Simulation summary

When the aqueous complexation reaction [TiO(H2O)5]2+ + C4H6O5 = [TiO(C4H6O5)(H2O)4]2+ + H2O (ligand, in any protonation state: L-malate) is calculated with r2SCAN-D4/SMD//B3LYP-D4 with 12 explicit outer waters (remark: not checked against measurements, and ωB97M-V/SMD's mean absolute error on binding constants is 2.5 log units), the decadic logarithm of Keq at 25 °C is -0.6.
We ran PBE0-D3(BJ)/SMD//B3LYP-D4 with 12 explicit outer waters on the reaction of [Hf(OH)6]²⁻ with C7H6O3 in water to give [Hf(C7H4O3)(OH)4]²⁻ plus 2 H2O (ligand, in any protonation state: salicylate) (remark: not checked against measurements, and ωB97M-V/SMD's mean absolute error on binding constants is 2.5 log units; a structure keeps a stray imaginary mode) and found that its decadic logarithm of Keq at 25 °C is 13.6.
When the conversion of [SiO2(OH)2]²⁻ and C7H6O3 to [SiO(C7H4O3)(OH)2]²⁻ and H2O in the aqueous phase (ligand, in any protonation state: salicylate) is calculated with ωB97M-V/SMD//B3LYP-D4 with 12 explicit outer waters (remark: not checked against measurements, and ωB97M-V/SMD's mean absolute error on binding constants is 2.5 log units), the decadic logarithm of Keq at 25 °C is 5.6 and the ΔG° of reaction at 25 °C is -32.2 kJ mol⁻¹.
When the solution-phase equilibrium C2H5NO2 + [Zr(C2H5NO2)(OH)2(H2O)4]²⁺ ⇌ [Zr(C2H4NO2)(C2H5NO2)(OH)(H2O)3]²⁺ + 2 H2O (solvent: water) (ligand, in any protonation state: glycinate) is calculated with r2SCAN-D4/SMD//B3LYP-D4 with 12 explicit outer waters (remark: not checked against measurements, and ωB97M-V/SMD's mean absolute error on binding constants is 2.5 log units), the decadic logarithm of Keq at 25 °C is 3.7.
When the aqueous ligand-exchange step [Ge(OH)5]⁻ + C3H6O3 = [Ge(C3H4O3)(OH)3]⁻ + 2 H2O (ligand, in any protonation state: L-lactate) is calculated with r2SCAN-D4/SMD//B3LYP-D4 with no outer waters (remark: not checked against measurements, and ωB97M-V/SMD's mean absolute error on binding constants is 9.3 log units), the decadic logarithm of Keq at 25 °C is 11.1.
We ran r2SCAN-D4/SMD//B3LYP-D4 with 12 explicit outer waters on the reaction [MoO2(C2O4)2]²⁻ + C2H2O4 ⇌ [MoO2(C2HO4)2(C2O4)]²⁻ in aqueous solution (ligand, in any protonation state: oxalate) (remark: not checked against measurements, and ωB97M-V/SMD's mean absolute error on binding constants is 2.5 log units) and found that its decadic logarithm of Keq at 25 °C is -6.0.
When the aqueous equilibrium [TaO(H3SiO4)(OH)3(H2O)]⁻ + H4SiO4 ⇌ [Ta(H3SiO4)2(OH)4]⁻ + H2O (ligand, in any protonation state: silicate) is calculated with ωB97M-V/SMD//B3LYP-D4 with no outer waters (remark: not checked against measurements, and ωB97M-V/SMD's mean absolute error on binding constants is 9.3 log units), the decadic logarithm of Keq at 25 °C is 5.4 and the ΔG° of reaction at 25 °C is -30.9 kJ mol⁻¹.